compound & functional & remark & E_sheet + E_free atom − E_sheet+atom at the most stable site [eV] & ΔETS for atom permeation, referenced to the gas-phase atom [eV] & energy at the most stable site relative to an adatom on the pristine sheet [eV] & energy at the through-sheet saddle point with respect to an adatom on the defect-free sheet [eV] \\
\hline
one Ru atom on free-standing monolayer 1H-MoSe2 with O in place of one Se of the upper face & HSE06+rVV10 on r2SCAN+rVV10 geometries & the same calculation in r2SCAN+rVV10 missed its lab check & 2.52 & -0.88 & -0.34 & 1.30 \\